Simulation summary

Crystal; Symmetry; System; Method; Remark; Result
wurtzite GaN; #186; W_i defect, charge +2, spin 1, about Cs symmetry, nucleus: Ga with 4 N at 1.92 to 1.97 Å, 3.29 Å from the atom with the most spin, mean of 2 alike; PBEsol on HSE06 geometries; the sign means little, as η is near 1; nuclear quadrupole coupling constant (NQCC) of gallium-69 12.9 MHz
monoclinic (P21/c) HfO2 with Er on 6.25% of the cation sites and compensating vacancies on 1.56% of the O sites; -; clamped to the polar phase's (001) plane at 0% biaxial strain, in its own lowest orientation, one quasi-random Hf30Er2O63 cell; HSE06 on r2SCAN+rVV10 geometries; "not checked against measurements; 4f levels left out"; "energy of the highest filled state with respect to the polar Pca2_1 film's, with the anions as the alignment reference -0.06 eV; conduction band minimum relative to that of the polar Pca21 film (aligned at the anions) 0.38 eV"
thermal ALD of NiAl on Al-terminated NiAl(100) from Ni(Me-amd)2, then Al(CH3)2Cl, then H2; -; doses: 10 Pa for 2 s then 100 Pa for 10 s then 100 Pa for 10 s, with 5 s purges, Me-amd: N,N'-dimethylacetamidinate; a mean-field microkinetic model on RPBE//rev-vdW-DF2 (worse than guessing on published processes); "this model missed its lab check; growth from the precursor alone may be false; the precursor already loosens a ligand as it lands; the model has no sink for the precursor's carbon, so any that stays limits growth; unlimited, CVD-like growth from an endless supply of gas, off the film's composition, with solid C favoured; not yet steady"; "net per-cycle Al growth at 300 °C 51 atoms/nm²; net per-cycle Ni growth at 300 °C 4700 atoms/nm²"
clean Pt(111); -; ordered monolayer of the phosphonic acid C8H19O3P (R-PO(OH)2 → RPO3H* + ½ H2, R = octyl), 1-molecule cell, 5 molecules/nm²; r2SCAN+rVV10 on rev-vdW-DF2 geometries; "not checked against measurements; includes a rearrangement of the surface"; SAM formation energy per molecule vs the unfunctionalized surface and gas-phase precursor (negative if exothermic) -1.66 eV
reaction Ru(chd)(CO)3* → Ru(chd)(CO)2* + CO* on Al-terminated RuAl(100) precovered with 1.2 chd per nm²; -; 1.61 nm² cell, chd: 1,3-cyclohexadiene; harmonic transition-state theory on RPBE//rev-vdW-DF2; "the saddle has no imaginary mode on a rigid slab; any barrier to entering the layer is left out; DFT didn't follow the whole path; may be too fast, as any rise to the separated fragments isn't counted"; log10 of the reactive sticking coefficient at 300 °C, neglecting site blocking by the layer -22.6
the reaction Rh(acac)2* + O* → Rh(CH3C(O)CHC(CH2)O)(acac)* + OH* on Rh(100); -; acac: acetylacetonate; harmonic transition-state theory on optB88-vdW//rev-vdW-DF2; the same calculation in rev-vdW-DF2 missed its lab check on barriers; "log₁₀(k_1/s⁻¹), forward step, per site with θ = 1 for each adsorbed reactant, T = 200 °C 5.0; log₁₀(k_1/s⁻¹), forward step, per site with θ = 1 for each adsorbed reactant, T = 300 °C 6.2; log₁₀(k_1/s⁻¹), forward step, per site with θ = 1 for each adsorbed reactant, T = 400 °C 7.1; 300 °C reverse rate constant per site at unit coverages, log10(k/s⁻¹) 3.4"
homogeneous gas-phase protolytic reaction between SiCl2F2 and HF producing SiClF3 and HCl; -; -; CCSD(T)//ωB97X-D3(BJ); -; 298 K reaction enthalpy -59.1 kJ/mol
fluorinated m-ZrO2(-111) with 18.0 F/nm²; -; "reaction Zr* + 4 F* + 4 HBr(g) → Zr vacancy + ZrBr4(g) + 4 HF(g) at a top Zr atom (originally bonded to 6 F; already out on the surface, 6.4 Å from its lattice site), rebuilt surface geometry, in-plane cell area 1.33 nm²"; ωB97M-V//r2SCAN+rVV10; "r2SCAN+rVV10 missed its lab check on which materials etch; the surface has many rebuilt forms, and lower ones may exist; the surface is metastable, as it has a lower form"; overall reaction energy per removed atom 3.38 eV